DFT-r2SCAN gives Sb2SiTe4 (space group R-3m) a bulk modulus of 25 GPa.

DFT-r2SCAN gives SrLuCuS$_{3}$ (space group Cmcm, orthorhombic) a bulk modulus of 63 GPa.

DFT-r2SCAN gives In$_{3}$VO$_{6}$ (space group R$\bar{3}$, rhombohedral) a bulk modulus of 176 GPa.

DFT-r2SCAN gives Sc$_{5}$CN$_{4}$ (space group I4/m, tetragonal) a bulk modulus of 201 GPa.

r²SCAN+D4 predicts that Ge$_{2}$S (space group Cmcm, orthorhombic) has a bulk modulus of 34 GPa.

r²SCAN+U predicts that Y$_{7}$Cu$_{16}$NiO$_{32}$ (space group P1, triclinic) has a bulk modulus of 164 GPa.

r²SCAN+rVV10 predicts that Ba2Cu2HfSe5 (space group C2/m) has a bulk modulus of 53 GPa.

r²SCAN+rVV10 predicts that orthorhombic perovskite YGaO$_{3}$ has a bulk modulus of 206 GPa.

DFT-r2SCAN gives RbC$_{4}$O$_{3}$N$_{2}$H$_{4}$Cl (space group P2$_{1}$/c, monoclinic) a bulk modulus of 15 GPa.

DFT-r2SCAN gives RbBSe$_{3}$ (space group P2$_{1}$/c, monoclinic) a bulk modulus of 16 GPa.

r²SCAN+U gives BiZn2FeTi2(PO4)6 (space group R3) a bulk modulus of 113 GPa.

r²SCAN+rVV10 predicts that SbB$_{3}$O$_{6}$ (space group C2, monoclinic) has a bulk modulus of 63 GPa.

DFT-PBEsol gives La$_{11}$Rh$_{4}$In$_{9}$ (space group Cmmm, orthorhombic) a bulk modulus of 57 GPa.

DFT-r2SCAN gives PtCu$_{2}$Zn (space group P4/mmm, tetragonal) a bulk modulus of 181 GPa.

DFT-r2SCAN gives thortveitite-type In$_{2}$Ge$_{2}$O$_{7}$ (space group C2/m, monoclinic) a bulk modulus of 150 GPa.

DFT-r2SCAN predicts that L12 CrPd$_{3}$ has a bulk modulus of 169 GPa.